compound; symmetry; method; calculated band gap E_g [eV]; expt.
thallium bismuth sulfide; R-3m; B3LYP; 1.6; band gap = 0.4 eV
marcasite-type osmium diphosphide; -; GGA-PBEsol; 0.8; optical gap = 1.2 eV (ceramic, 298 K, diffuse reflectance)